{"formula": "MoOCl3", "sg": "P2_1/c", "xc": "r2SCAN+U+rVV10", "one-dimensional rms displacement of Mo atoms at 298 K [Å]": 0.137, "one-dimensional rms displacement of O atoms at 298 K [Å]": 0.182, "one-dimensional rms displacement of Cl atoms at 298 K [Å]": 0.162}
{"formula": "Ga4BiAs3", "sg": "Amm2", "xc": "r2SCAN+rVV10", "specific heat capacity at room temperature [kJ/(kg K)]": 0.265}
{"formula": "Cd2SeS", "sg": "P3m1", "case": "at 300 kelvin", "xc": "r2SCAN+rVV10", "grain-interior phonon thermal conductivity parallel to a at 100 nm grain size [W/m-K]": 3.4, "κL along b in a single 100 nm grain [W/m-K]": 3.4, "intragranular κ_lat along the c axis (grain size 100 nm) [W/m-K]": 2.9}
{"formula": "Ba3LaRuIrO9", "sg": "P63mc", "xc": "DFT (r2SCAN)", "remark": "has imaginary modes; without LO-TO splitting", "ω_max(Γ) [1/cm]": 775}
{"formula": "CuFe2F8·2H2O", "sg": "C2/c", "xc": "r2SCAN+U and HSE06", "largest ωLO among the polar modes [1/cm]": 3589}
{"formula": "Pr5Ru2O12", "sg": "C2/m", "xc": "DFT (r2SCAN)", "remark": "4f levels left out", "energy above the convex hull [meV per atom]": 0.0, "calculated density [g cm⁻³]": 6.44, "total magnetic moment without the 4f contribution [μB per formula unit]": 0.00}
{"formula": "Ti3SnC2 MAX phase", "sg": "P63/mmc", "xc": "DFT (r2SCAN)", "ωp [eV]": 4.0, "r.m.s. band velocity at the Fermi level [×10⁶ m/s]": 0.48, "ħω_ln [meV]": 34, "α²F(ω)/ω-weighted RMS phonon energy [meV]": 44, "electron-phonon coupling constant λ times mean square phonon energy [meV²]": 490, "phonon energy ħω where cumulative λ(ω) reaches λ/2 [meV]": 34}
{"formula": "HfW2O8", "sg": "P-3m1", "case": "valence-band holes", "xc": "r2SCAN + spin-orbit coupling", "thermoelectric power at 900 K and a carrier density of 1e+18 cm⁻³ [uV/K]": 884, "thermoelectric power at 900 K and a carrier density of 1e+19 cm⁻³ [uV/K]": 686, "thermoelectric power at 900 K and a carrier density of 1e+20 cm⁻³ [uV/K]": 488, "thermoelectric power at 900 K and a carrier density of 1e+21 cm⁻³ [uV/K]": 290}
{"formula": "BaCdPF", "sg": "P4/nmm", "xc": "r2SCAN + spin-orbit coupling", "undoped conductivity σ divided by scattering time τ at 900 K [×10¹⁸ per Ω m s]": 0.0013}
{"formula": "CaV3O7", "sg": "Pnma", "xc": "r2SCAN+U", "axial strain εa (%) at a volume strain of 1%": 0.86, "percent change in lattice parameter b per 1% change in volume": -0.02, "percent change in lattice parameter c per 1% change in volume": 0.16}
{"formula": "PbGe4O9", "sg": "C2", "xc": "DFT (r2SCAN)", "single-crystal elastic constant C11 [GPa]": 174, "single-crystal elastic constant C12 [GPa]": 75.5, "single-crystal elastic constant C13 [GPa]": 90.0, "single-crystal elastic constant C22 [GPa]": 183, "single-crystal elastic constant C23 [GPa]": 82.6, "single-crystal elastic constant C33 [GPa]": 236}
{"formula": "Ca3AlN3", "sg": "Cmce", "case": "at 300 K", "xc": "DFT (r2SCAN)", "ω at 50% κph accumulation [1/cm]": 73, "ω at 90% κph accumulation [1/cm]": 208}
{"formula": "beta-TaON", "sg": "P21/c", "case": "N 1s core level", "xc": "hybrid DFT (HSE06)", "EB measured from E_VBM [eV]": 393.79}
{"formula": "K2Sc2SnS6", "sg": "C2/m", "xc": "r2SCAN+rVV10", "root-mean-square displacement of potassium atoms along a at 298 K [Å]": 0.144, "rms vibrational amplitude of K in the b direction at 298 K [Å]": 0.145, "rms thermal displacement of K atoms parallel to c at 298 K [Å]": 0.116, "root-mean-square displacement of scandium atoms along a at 298 K [Å]": 0.088, "rms vibrational amplitude of Sc in the b direction at 298 K [Å]": 0.090, "rms thermal displacement of Sc atoms parallel to c at 298 K [Å]": 0.113}
{"formula": "Ba4O3F2", "sg": "C2/m", "xc": "DFT (r2SCAN)", "one-dimensional rms displacement of Ba atoms at 0 K [Å]": 0.040, "one-dimensional rms displacement of O atoms at 0 K [Å]": 0.070, "one-dimensional rms displacement of F atoms at 0 K [Å]": 0.070}
{"formula": "YPtGa", "sg": "Pnma", "xc": "DFT (r2SCAN)", "Y-projected mean phonon frequency [1/cm]": 134, "Pt-projected mean phonon frequency [1/cm]": 91, "Ga-projected mean phonon frequency [1/cm]": 159}